Computed values

r²SCAN on HSE06 geometries run on alpha-quartz SiO2, sulfur–boron complex (S_O–B_Si), charge 0, spin 1/2, about C1 symmetry, nucleus: B with 3 O at 1.37 Å, part of the defect, 2.52 Å from the atom with the most spin (remark: in a test radical the isotropic part was over 25% off the all-electron value) finished: isotropic ¹¹B hyperfine coupling a = -0.84 MHz, axial ¹¹B hyperfine coupling b (A∥ = a + 2b) = 0.76 MHz